Crystal, Symmetry, Theory, Result
KV(SO4)2, C2/m, r²SCAN+U, "electrons per atom (filled shells, O 2p) 4.9; band centre from the valence band top (filled shells, O 2p) -4.28 eV"
Y6In5Ga, Cmmm, DFT (r2SCAN), "electrons per atom (filled shells, Ga 4s) 1.2; band centre from the Fermi level (filled shells, Ga 4s) -6.41 eV; electrons per atom (filled shells, Ga 4p) 2.2; band centre from the Fermi level (filled shells, Ga 4p) -2.12 eV"
CeRhAsN, P4/nmm, DFT (r2SCAN), "electrons per atom (filled shells, Ce 5d) 1.7; band centre from the Fermi level (filled shells, Ce 5d) -3.46 eV; electrons per atom (filled shells, Ce 4f) 1.0; band centre from the Fermi level (filled shells, Ce 4f) -1.85 eV; electrons per atom (filled shells, Rh 4d) 8.2; band centre from the Fermi level (filled shells, Rh 4d) -3.45 eV"
HgAuUTe3, Cmcm, r²SCAN+rVV10, "electrons per atom (filled shells, Hg 5d) 10; band centre from the Fermi level (filled shells, Hg 5d) -6.37 eV; electrons per atom (filled shells, Au 5d) 9.6; band centre from the Fermi level (filled shells, Au 5d) -4.56 eV; electrons per atom (filled shells, U 6d) 2.7; electrons per atom (filled shells, U 5f) 3.0"
CaMg3Ni, Cmmm, DFT (r2SCAN), "electrons per atom (filled shells, Ni 3d) 9.2; band centre from the Fermi level (filled shells, Ni 3d) -1.43 eV"
C13H12N4O2, P-1, r²SCAN+rVV10, "electrons per atom (filled shells, N 2p) 3.5; band centre from the valence band top (filled shells, N 2p) -5.16 eV"
Ni3Cu4Au2, C2/m, DFT (r2SCAN), "electrons per atom (filled shells, Ni 3d) 9.0; band centre from the Fermi level (filled shells, Ni 3d) -1.36 eV; electrons per atom (filled shells, Cu 3d) 9.8; band centre from the Fermi level (filled shells, Cu 3d) -2.69 eV; electrons per atom (filled shells, Au 5d) 9.7; band centre from the Fermi level (filled shells, Au 5d) -5.18 eV"
V6AuAl5, Immm, DFT (r2SCAN), "electrons per atom (filled shells, V 3d) 4.0; band centre from the Fermi level (filled shells, V 3d) -1.75 eV; electrons per atom (filled shells, Au 5d) 9.5; band centre from the Fermi level (filled shells, Au 5d) -5.94 eV; electrons per atom (filled shells, Al 3p) 2.4; band centre from the Fermi level (filled shells, Al 3p) -3.65 eV"